DFT results

Crystal; Symmetry; System; Theory; Remark; Surface energy [J/m2]
Pd8AuZn2; C2/m, no. 12; (1 0 0) surface, thickness t = 13.1 Å; HSE06; doubtful: it includes the strain energy of another functional's geometry; 1.54
distrontium silicide (Sr2Si); Pnma, no. 62; (1 1 0) surface, thickness t = 4.3 Å; PBEsol+D3(BJ); doubtful: it includes the strain energy of another functional's geometry; 0.88